Compound	Space group	System	Functional	Remark	E_surf [J/m2]
In₂SbP	I4̄2d	(101) slab	DFT (r2SCAN)	-	0.68
Mg₃SeS₂	Cc	(331̄) slab	r²SCAN+rVV10	-	0.72
Sc2Rh3Ge5	C2/c	(001) surface	DFT (r2SCAN)	-	0.88
Ba3Cd2Bi2Sb2	C2/m	(10-1) surface	r²SCAN+rVV10	-	0.54
CuGaSeS	Pmm2	(101) slab	DFT (r2SCAN)	may be polar	0.63
AgCuIn₂Te₂Se₂	C2	(001) slab	r²SCAN+rVV10	-	0.46
brownmillerite barium indium oxide	-	(310) slab	DFT (r2SCAN)	may be polar	1.08
Cu₂CdSiTe₂Se₂	Fmm2	(001) slab	r²SCAN+rVV10	-	0.44
MgHgGe₂P₄	I4̄	(116) slab	r²SCAN+rVV10	-	0.91
Lu₃Mg₂CrS₈	R3̄m	(011̄2) slab	DFT (r2SCAN)	may be polar	0.80
SiNCl	Pca2₁	(010) slab	DFT (r2SCAN)	-	0.03
zinc-blende CdTe	F-43m	(211) surface	DFT (r2SCAN)	-	0.39
Tb₂OSeF₂	P6₃/m	(101̄0) slab	DFT (r2SCAN)	-	0.77
GaAlSb2	R3m	(11-26) surface	DFT (r2SCAN)	-	0.70
Y5GaTe4	I4/m	(110) surface	r²SCAN+rVV10	-	0.75
Li₂GeTe₃	Cmc2₁	(010) slab	r²SCAN+rVV10	-	0.31